Simulation summary

CuIrNiRu (Pmm2) by PET-OMat-S (machine-learned potential) => bulk modulus B$_{0}$ 230 GPa
BiSbY$_{2}$ (P4/mmm) by DFT (PBE) => bulk modulus B$_{0}$ 57 GPa
BC$_{5}$Li (Amm2) by DFT (PBE) => bulk modulus B$_{0}$ 133 GPa
ordered Sc$_{0.5}$Al$_{0.5}$N (P4/mmm) by RPBE => bulk modulus B$_{0}$ 202 GPa
Mg2Zn2SiGeO8 (Imm2) by rigid-ion Morse (force field) => bulk modulus B$_{0}$ 180 GPa
Al$_{3}$CoNi$_{2}$ (P2$_{1}$/m) by MEAM (force field) (remark: doubtful: it relaxed to a cell whose proportions differ from the given one's by over 8%) => bulk modulus B$_{0}$ 155 GPa
B2 InY by SevenNet-l3i5 (machine-learned potential) => bulk modulus B$_{0}$ 58 GPa
NiSi$_{2}$Ti (Pmmn) by DFT (PBEsol) => bulk modulus B$_{0}$ 150 GPa